| Formula | Symmetry | Functional | Result |
|---|---|---|---|
| hexagonal HfZrCSe | P6_3mc, #186 | DFT (r2SCAN) | Im ε_inter at ħω = 0.5 eV 40; Im ε_inter at ħω = 0.75 eV 32; Im ε_inter at ħω = 1 eV 32; Im ε_inter at ħω = 1.25 eV 28; Im ε_inter at ħω = 1.5 eV 23; Im ε_inter at ħω = 2 eV 11 |
| orthorhombic Ca3Al2Sn2 | Immm, #71 | DFT (r2SCAN) | Im ε_inter at ħω = 3 eV 15; Im ε_inter at ħω = 5 eV 5.7 |
| orthorhombic LiHg2I | Cmcm, #63 | r2SCAN+rVV10 | Im ε_inter at ħω = 3 eV 5.1; Im ε_inter at ħω = 5 eV 4.7 |
| trigonal Ba3InTe2O9 | P-3m1, #164 | DFT (r2SCAN) | Im ε_inter at ħω = 0.5 eV 0.01; Im ε_inter at ħω = 0.75 eV 0.13; Im ε_inter at ħω = 1 eV 0.56; Im ε_inter at ħω = 1.25 eV 1.1; Im ε_inter at ħω = 1.5 eV 1.9; Im ε_inter at ħω = 2 eV 3.3 |
| trigonal LaMg2Bi2 | P-3m1, #164 | r2SCAN+rVV10 | Im ε_inter at ħω = 3 eV 13; Im ε_inter at ħω = 5 eV 11 |
| orthorhombic YPd | Cmcm, #63 | DFT (r2SCAN) | Im ε_inter at ħω = 0.5 eV 20; Im ε_inter at ħω = 0.75 eV 30; Im ε_inter at ħω = 1 eV 25; Im ε_inter at ħω = 1.25 eV 20; Im ε_inter at ħω = 1.5 eV 18; Im ε_inter at ħω = 2 eV 14 |
| tetragonal NiPdAl | P4/nmm, #129 | DFT (r2SCAN) | Im ε_inter at ħω = 3 eV 10; Im ε_inter at ħω = 5 eV 9.3 |
| tetragonal Cu3Ag5 | P4mm, #99 | DFT (r2SCAN) | Im ε_inter at ħω = 0.5 eV 23; Im ε_inter at ħω = 0.75 eV 20; Im ε_inter at ħω = 1 eV 5.9; Im ε_inter at ħω = 1.25 eV 2.5; Im ε_inter at ħω = 1.5 eV 1.4; Im ε_inter at ħω = 2 eV 2.0 |
| cubic Ta2NbRh | Fm-3m, #225 | DFT (r2SCAN) | Im ε_inter at ħω = 0.5 eV 48; Im ε_inter at ħω = 0.75 eV 51; Im ε_inter at ħω = 1 eV 70; Im ε_inter at ħω = 1.25 eV 77; Im ε_inter at ħω = 1.5 eV 39; Im ε_inter at ħω = 2 eV 59 |
| monoclinic Ba2Au2Al | C2/m, #12 | DFT (r2SCAN) | Im ε_inter at ħω = 0.5 eV 52; Im ε_inter at ħω = 0.75 eV 41; Im ε_inter at ħω = 1 eV 30; Im ε_inter at ħω = 1.25 eV 24; Im ε_inter at ħω = 1.5 eV 20; Im ε_inter at ħω = 2 eV 13 |
| Co3Pt | I4/mmm | DFT (r2SCAN) | Im ε_inter at ħω = 0.5 eV 82; Im ε_inter at ħω = 0.75 eV 58; Im ε_inter at ħω = 1 eV 39; Im ε_inter at ħω = 1.25 eV 33; Im ε_inter at ħω = 1.5 eV 26; Im ε_inter at ħω = 2 eV 24 |
| trigonal La2AgAuGe2 | P3m1, #156 | DFT (r2SCAN) | Im ε_inter at ħω = 3 eV 12; Im ε_inter at ħω = 5 eV 8.5 |